Calculated properties

* Mo [Im-3m], (001) surface, 9.5 Å film: PBE mean nearest-neighbour (NN) spacing 2.650 angstrom, slab thickness between the outermost nuclei 7.583 angstrom, shortest interatomic distance d_min 2.624 angstrom
* NbMoN2 [P-6m2], (11-20) surface, 4.4 Å film: PBE mean nearest-neighbour (NN) spacing 2.020 angstrom, slab thickness between the outermost nuclei 2.938 angstrom, shortest interatomic distance d_min 1.989 angstrom
* ordered Mg0.25Zn0.75O(010) [Cm], 6.6 Å film: PBE mean nearest-neighbour (NN) spacing 1.927 angstrom, slab thickness between the outermost nuclei 5.039 angstrom, shortest interatomic distance d_min 1.885 angstrom
* NbS2 [P63/mmc], nanosheet, 4 layers: PBE+D3(BJ) mean nearest-neighbour (NN) spacing 2.465 angstrom, vertical height h between the lowest and highest atoms 20.55 angstrom, average interlayer spacing 5.803 angstrom
* LaPt2Si2(100) [P4/nmm], 4.3 Å film: PBE mean nearest-neighbour (NN) spacing 2.545 angstrom, slab thickness between the outermost nuclei 2.424 angstrom, shortest interatomic distance d_min 2.404 angstrom
* BiSbTe2Se, nanosheet: PBE mean nearest-neighbour (NN) spacing 2.980 angstrom, vertical height h between the lowest and highest atoms 7.398 angstrom, cell parameter a 4.287 angstrom, unit cell dimension b 7.444 angstrom, Bi–neighbour distance averaged over the 6 closest atoms 3.122 angstrom, Sb–neighbour distance averaged over the 6 closest atoms 3.064 angstrom
* CoAg2Sn2(11-20) [P-6m2], 8.8 Å film: PBEsol mean nearest-neighbour (NN) spacing 2.619 angstrom, slab thickness between the outermost nuclei 6.780 angstrom, shortest interatomic distance d_min 2.492 angstrom
* TlBiSSe(100) [C2/m], 15.1 Å film: PBE mean nearest-neighbour (NN) spacing 2.912 angstrom, slab thickness between the outermost nuclei 14.35 angstrom, shortest interatomic distance d_min 2.810 angstrom
* HfZrPt2Se8, sheet: PBE mean nearest-neighbour (NN) spacing 2.573 angstrom, vertical height h between the lowest and highest atoms 3.331 angstrom, cell parameter a 6.489 angstrom, unit cell dimension b 7.224 angstrom, Zr–neighbour distance averaged over the 6 closest atoms 2.694 angstrom, Hf–neighbour distance averaged over the 6 closest atoms 2.677 angstrom
* ordered Mg0.2Cd0.8S0.2Te0.8(010) [Cm], 9.1 Å film: r2SCAN mean nearest-neighbour (NN) spacing 2.667 angstrom, slab thickness between the outermost nuclei 7.443 angstrom, shortest interatomic distance d_min 2.483 angstrom
* IrO2, (100)-oriented film, about 11 Å thick, with S for the outermost O: PBE mean nearest-neighbour (NN) spacing 2.013 angstrom, vertical height h between the lowest and highest atoms 11.95 angstrom, nearest-neighbour separation between a substitutional atom and the host film 2.183 angstrom
* HfZrN2 [C2/m], (010) surface, 6.5 Å film: PBE mean nearest-neighbour (NN) spacing 2.155 angstrom, slab thickness between the outermost nuclei 4.672 angstrom, shortest interatomic distance d_min 2.114 angstrom
* CdI2-type HfSe2, nanosheet, 4 layers: PBE+D3(BJ) mean nearest-neighbour (NN) spacing 2.671 angstrom, vertical height h between the lowest and highest atoms 21.43 angstrom, average interlayer spacing 6.084 angstrom
* Fe2CoNi [Pmmm], (110) surface, 6.2 Å film: PBE mean nearest-neighbour (NN) spacing 2.414 angstrom, slab thickness between the outermost nuclei 4.217 angstrom, shortest interatomic distance d_min 2.353 angstrom
* pyrite-type PdSe2(010), 6.3 Å film: PBE mean nearest-neighbour (NN) spacing 2.489 angstrom, slab thickness between the outermost nuclei 4.838 angstrom, shortest interatomic distance d_min 2.458 angstrom
* HfTaC2(11-20) [R-3m], 4.8 Å film: LDA mean nearest-neighbour (NN) spacing 2.165 angstrom, slab thickness between the outermost nuclei 3.146 angstrom, shortest interatomic distance d_min 2.133 angstrom
* HfNiGeSi(100) [Pmn21], 3.9 Å film: PBEsol mean nearest-neighbour (NN) spacing 2.415 angstrom, slab thickness between the outermost nuclei 2.505 angstrom, shortest interatomic distance d_min 2.305 angstrom
* CoCu2(0001) [P-3m1], 12.7 Å film: PBE mean nearest-neighbour (NN) spacing 2.520 angstrom, slab thickness between the outermost nuclei 10.50 angstrom, shortest interatomic distance d_min 2.520 angstrom
* MoSTe [P-3m1], nanosheet, 2 layers: PBE+D3(BJ) mean nearest-neighbour (NN) spacing 2.516 angstrom, vertical height h between the lowest and highest atoms 10.06 angstrom, average interlayer spacing 6.815 angstrom
* 1T-TiSe2, nanosheet, 1 layer: PBE+D3(BJ) mean nearest-neighbour (NN) spacing 2.549 angstrom, vertical height h between the lowest and highest atoms 3.141 angstrom, cell parameter a 3.478 angstrom
* BaSnS2(010) [P21/c], 17.8 Å film: LDA mean nearest-neighbour (NN) spacing 2.664 angstrom, slab thickness between the outermost nuclei 15.01 angstrom, shortest interatomic distance d_min 2.488 angstrom
* Co2Pd(110) [I4/mmm], 9.4 Å film: PBE mean nearest-neighbour (NN) spacing 2.439 angstrom, slab thickness between the outermost nuclei 7.766 angstrom, shortest interatomic distance d_min 2.318 angstrom
* YMnAs2 [P4/nmm], (100) surface, 3.9 Å film: PBE mean nearest-neighbour (NN) spacing 2.523 angstrom, slab thickness between the outermost nuclei 2.834 angstrom, shortest interatomic distance d_min 2.360 angstrom
* ordered Hf0.25Zr0.75(0001) [P63/mmc], 7.6 Å film: PBEsol mean nearest-neighbour (NN) spacing 3.053 angstrom, slab thickness between the outermost nuclei 4.911 angstrom, shortest interatomic distance d_min 3.043 angstrom